First-principles data

When Zr3O4 in Fmmm is calculated with PBEsol, the calculated VBM–CBM gap is 0.00 eV.

When a (100) film of HfTiC2 (about 10 Å thick ({110} on the underlying cubic axes), with Nb for the outermost Ti) is calculated with HISS, the calculated VBM–CBM gap is 0.00 eV.